interstitial B at the (103)[010] symmetric tilt grain boundary in C11b WSi2, one solute atom per 1.00 nm² by r2SCAN meta-GGA (remark: not checked against measurements) → segregation energy from an interstitial site in bulk WSi2 (negative if bound) (most stable site) -1.44 eV